[rev-vdW-DF2] CH3CCHC* → CH2CCHC* + H* on the Sc/Si-terminated ScSi(010) surface (lattice constants c < a < b): transition-state C–H bond length for the bond being broken = 1.96 angstrom, magnitude of the TS imaginary frequency with the slab atoms held fixed = 642 cm⁻¹, net adsorbate charge at the transition state from Bader analysis = -2.39 e, ΔZPE‡ (forward) = -0.17 eV
[rev-vdW-DF2] reaction Cu(hfac)2* → Cu(CF3C(O)CC(CF3)O)(hfac)* + H* on Al-terminated θ-CuAl2(001) precovered with 2.7 C2H5 per nm², 1.83 nm² cell, hfac: hexafluoroacetylacetonate (remark: the surface itself rearranges; a lower path, on which other bonds change too, may exist; further bonds break past the saddle): transition-state C–H bond length for the bond being broken = 1.79 angstrom, magnitude of the TS imaginary frequency with the slab atoms held fixed = 1012 cm⁻¹, net adsorbate charge at the transition state from Bader analysis = -5.75 e, ΔZPE‡ (forward) = -0.22 eV
[rev-vdW-DF2] loss of one H atom from adsorbed CH2CNH to the Pt(111) surface, leaving CHCNH* and H*: transition-state C–H bond length for the bond being broken = 1.49 angstrom, magnitude of the TS imaginary frequency with the slab atoms held fixed = 752 cm⁻¹, net adsorbate charge at the transition state from Bader analysis = 0.01 e, ΔZPE‡ (forward) = -0.16 eV
[rev-vdW-DF2] dissociation of adsorbed CH3CH2OH into adsorbed CH2CH2OH and H on (CH3)3CN-precovered Mo(110) (2.9 (CH3)3CN per nm²), supercell area of 1.75 nm²: transition-state C–H bond length for the bond being broken = 1.49 angstrom, magnitude of the TS imaginary frequency with the slab atoms held fixed = 1106 cm⁻¹, net adsorbate charge at the transition state from Bader analysis = -0.40 e, ΔZPE‡ (forward) = -0.15 eV
[rev-vdW-DF2] CH4 dissociation to CH3 + H on Rh(211) with 7.5 preadsorbed CH3 per nm², supercell area of 1.07 nm²: transition-state C–H bond length for the bond being broken = 1.53 angstrom, magnitude of the TS imaginary frequency with the slab atoms held fixed = 763 cm⁻¹, net adsorbate charge at the transition state from Bader analysis = -0.03 e, ΔZPE‡ (forward) = -0.10 eV
[rev-vdW-DF2] CH3CHCH3* → CH3CHCH2* + H* on the Si/Ti-terminated C54-TiSi2(131) surface (lattice parameters a < b < c): transition-state C–H bond length for the bond being broken = 1.69 angstrom, magnitude of the TS imaginary frequency with the slab atoms held fixed = 516 cm⁻¹, net adsorbate charge at the transition state from Bader analysis = -0.58 e, ΔZPE‡ (forward) = -0.15 eV
[rev-vdW-DF2] elementary step Ni(CH2CHCH2)2* → Ni(CH2CHCH2)(CH2CHCH)* + H* on NiSi(111) (Ni/Si termination) precovered with 2.6 H nm⁻², supercell area of 1.16 nm² (remark: the layer rearranges into a higher form than its reference, and a lower one may exist): transition-state C–H bond length for the bond being broken = 1.44 angstrom, magnitude of the TS imaginary frequency with the slab atoms held fixed = 1220 cm⁻¹, net adsorbate charge at the transition state from Bader analysis = -1.88 e, ΔZPE‡ (forward) = -0.19 eV
[rev-vdW-DF2] loss of one H atom from adsorbed CCCH2CH2C(O)O to the Ir(100) surface, leaving CCCH2CHC(O)O* and H*: transition-state C–H bond length for the bond being broken = 1.41 angstrom, magnitude of the TS imaginary frequency with the slab atoms held fixed = 728 cm⁻¹, net adsorbate charge at the transition state from Bader analysis = -1.11 e, ΔZPE‡ (forward) = -0.20 eV
[rev-vdW-DF2] reaction CH4* → CH3* + H* on Ru/Si-terminated CsCl-type RuSi(110) precovered with 8.2 CH3 per nm², supercell area of 0.97 nm² (remark: the barrier may be too high, as the path starts above the reactants' lowest state; the surface itself rearranges; the layer rearranges into a higher form than its reference, and a lower one may exist): transition-state C–H bond length for the bond being broken = 1.62 angstrom, magnitude of the TS imaginary frequency with the slab atoms held fixed = 800 cm⁻¹, net adsorbate charge at the transition state from Bader analysis = -0.18 e, ΔZPE‡ (forward) = -0.08 eV
[rev-vdW-DF2] reaction Co(Me-amd)2* → Co(CH3NC(CH3)NCH2)(Me-amd)* + H* on Co/Si-terminated CoSi(100) precovered with 3.8 I per nm², 1.56 nm² cell, Me-amd: N,N'-dimethylacetamidinate (remark: the barrier may be far too high, as the path may not begin at the reactant's lowest pose; the search may have missed a lower arrangement of the layer): transition-state C–H bond length for the bond being broken = 1.72 angstrom, magnitude of the TS imaginary frequency with the slab atoms held fixed = 603 cm⁻¹, net adsorbate charge at the transition state from Bader analysis = -0.44 e, ΔZPE‡ (forward) = -0.22 eV
[rev-vdW-DF2] the reaction Ru(acac)3* → Ru(CH3C(O)CHC(CH2)O)(acac)2* + H* on Ru(10-15) precovered with 5.9 Si per nm², 1.69 nm² cell, acac: acetylacetonate: transition-state C–H bond length for the bond being broken = 1.39 angstrom, magnitude of the TS imaginary frequency with the slab atoms held fixed = 764 cm⁻¹, net adsorbate charge at the transition state from Bader analysis = -0.81 e, ΔZPE‡ (forward) = -0.15 eV
[rev-vdW-DF2] reaction Co(iPr-amd)2* → Co(CH3CH(CH3)NC(CH2)NCH(CH3)CH3)(iPr-amd)* + H* on Si-terminated CoSi2(111) precovered with 4.0 I per nm², 1.49 nm² cell, iPr-amd: N,N'-diisopropylacetamidinate: transition-state C–H bond length for the bond being broken = 1.51 angstrom, magnitude of the TS imaginary frequency with the slab atoms held fixed = 1288 cm⁻¹, net adsorbate charge at the transition state from Bader analysis = -0.15 e, ΔZPE‡ (forward) = -0.15 eV
[rev-vdW-DF2] reaction Ni(CH2CHCH2)(Cp)* → Ni(cyclo[CCHCHCHCH])(CH2CHCH2)* + H* on Ni-terminated δ-Ni2Si(100) (axes b < a < c) precovered with 2.9 N(CH3)2 per nm², supercell area of 1.05 nm² (remark: the layer rearranges into a higher form than its reference, and a lower one may exist): transition-state C–H bond length for the bond being broken = 1.99 angstrom, magnitude of the TS imaginary frequency with the slab atoms held fixed = 364 cm⁻¹, net adsorbate charge at the transition state from Bader analysis = -0.73 e, ΔZPE‡ (forward) = -0.20 eV
[rev-vdW-DF2] the reaction N(CH3)2* → CH3NCH2* + H* on Si-terminated Mo5Si3(110): transition-state C–H bond length for the bond being broken = 1.42 angstrom, magnitude of the TS imaginary frequency with the slab atoms held fixed = 922 cm⁻¹, net adsorbate charge at the transition state from Bader analysis = -1.03 e, ΔZPE‡ (forward) = -0.16 eV
[rev-vdW-DF2] the reaction acac* → CH3C(O)CHC(CH2)O* + H* on Al-terminated Ni2Al3(10-11), acac: acetylacetonate: transition-state C–H bond length for the bond being broken = 1.68 angstrom, magnitude of the TS imaginary frequency with the slab atoms held fixed = 818 cm⁻¹, net adsorbate charge at the transition state from Bader analysis = -3.31 e, ΔZPE‡ (forward) = -0.19 eV
[rev-vdW-DF2] cyclo[C(CC)CCHCHCH]* + * → cyclo[C(CC)CCCHCH]* + H* on RuAl(110) (Al/Ru-terminated): transition-state C–H bond length for the bond being broken = 1.58 angstrom, magnitude of the TS imaginary frequency with the slab atoms held fixed = 923 cm⁻¹, net adsorbate charge at the transition state from Bader analysis = -2.03 e, ΔZPE‡ (forward) = -0.17 eV